Calculated properties

compound & symmetry & method & result \\
\hline
YSb3Te7Se2 & C2221 & r2SCAN & crystallographic density D_x 5.55 g/cm^3; signed distance to the hull of all other phases (positive above) 92 meV/atom; cohesive energy 2.93 eV atom⁻¹ \\
Nb1 O4 Sn1 & Cm, monoclinic & r2SCAN+rVV10 with independent particles and HSE06's gap, at 589 nm & birefringence at 589 nm (if below the direct band gap) 0.029; refractive index at 589 nm (for photon energies below the direct gap) 2.51 \\
Ag2 Cu1 O4 & P2_1/c, monoclinic & r2SCANh & crystallographic density D_x 6.88 g/cm^3; signed distance to the hull of all other phases (positive above) 146 meV/atom \\
Se1 Te2 & C2, monoclinic & HSE06 & calculated band-gap energy 0.87 eV \\